First-principles data

Calculations on RhPdAl2 in #225 with r2SCAN meta-GGA yield a magnetic moment of 0.0 μB/atom.